DFT results

AgScTh2Se6 (P21/c) / r2SCAN+D4 (remark: the crystal is unstable) / energy required to release solid Se: 0.10 eV/atom